monoclinic Ga$_{2}$Al$_{6}$N$_{4}$SbAs$_{3}$ (Cm, monoclinic); PET-OMat-S (machine-learned potential) (remark: doubtful: the cell and its end members may not have kept one structure); energy of mixing from GaAl3N2Sb2 and GaAl3N2As2 in the Cmm2 structure: 37.55 meV/atom